r2SCAN ΔSCF on r2SCAN+rVV10 geometries predicts that an I atom (in I3Si; bonded to Si, and to Hf of the surface) of reacted SiI4 (split into I3Si (on Hf and O) and I (on Hf)) on hydroxylated monoclinic HfO2(-111), with 2.3 terminal OH and 2.3 bridging OH per nm² (coverage 0.76 per nm²) (remark: its lab check passed, but had no case like this; other products may be lower) has a BE(I 3d5/2) relative to E_vac of the surface prior to adsorption (single-line experimental calibration) of 625.67 eV. HSE06-D3(BJ)//r2SCAN+rVV10 gives the reaction O-H* + O-In(OH)2* → (O)2In(OH)* + H2O (condensation; following O-H* + InMe3 → O-InMe2* + CH4 and then O-InMe2* + H2O → O-InMe(OH)* + CH4 and then O-InMe(OH)* + H2O → O-In(OH)2* + CH4; the grafted In is bonded to one O and one OH of the surface) on hydroxylated bixbyite In2O3(111) surface with a bridging OH density of 3.4 nm⁻² (surface supercell of 1.78 nm²) (remark: not checked against measurements) an energy change of reaction to the separated products at the most favorable site identified of 1.47 eV. harmonic transition-state theory on RPBE//rev-vdW-DF2 predicts that the dissociation of adsorbed RhF6 into adsorbed RhF5 and F on B-precovered Rh(111) (23.8 B atoms per nm²) (A = 1.01 nm²) (remark: the layer has a lower arrangement that the search missed; the surface itself rearranges; counts from the reactant's rearranged layer; may be too fast, as any rise to the separated fragments isn't counted) has a reactive sticking coefficient at 300 °C (log10) of 0.0. PBE0-D3(BJ)/SMD//B3LYP-D4 gives the aqueous cleavage of the Ge-Si bond of GeH2(OH)-SiH3 (a cluster model of SiGe) by HF with H3O⁺ (3 further explicit waters, etchant at 1 mol/L, its parts already together, an alternative to the lowest path found, associative path) (remark: this method missed its lab check; ωB97M-V's barriers for Ge and SiGe are far above those from measured etch rates) an activation free energy at 25 °C (largest rise from the reactants or any earlier minimum) of 176.1 kJ/mol. PBEsol ΔSCF on r2SCAN geometries predicts that a complex of chlorine replacing oxygen and sulfur replacing oxygen in beta-Ga2O3 (C2/m) (charge +1, on the O site with 3 Ga at 1.84 to 1.94 Å, atom: S with 3 Ga at 2.18 to 2.29 Å and 2 O at 2.81 Å, part of the defect) (remark: such values missed their lab check, which had only other elements) has a S 2p BE shift referenced to the sulfur-on-oxygen defect with charge 0 of 0.37 eV. PBE0-D3(BJ)//ωB97X-D3(BJ) predicts that the gas-phase ion-pair formation e⁻ + ZnH(NMe2) → ZnH⁻ + NMe2⁺ (rearranged) + e⁻ (remark: not checked against measurements) has a minimum energy thermochemically required for the reaction at 0 K of 7.92 eV. RPBE on r2SCAN geometries gives ruthenium diffusion by exchange with a vacancy in trigonal Al3Ni2 (P-3m1) (substitutional on the Al site, paired with V_Al) (remark: the same calculation in r2SCAN missed its lab check) an E_a for diffusion at constant c_v of 0.94 eV. rev-vdW-DF2 gives Ir(acac)(CO)2 adsorbed on Ir(211) precovered with 5.5 H per nm² (1.82 nm² cell, acac: acetylacetonate) (remark: an adsorbed state may be short-lived) a largest Ir-C bond length inside the adsorbate of 2.13 Å.